Calculated properties

At the PBEsol level, Na3InI2Cl4 [P-1] (remark: without LO-TO splitting) shows an ω_max(Γ) of 231 cm-1.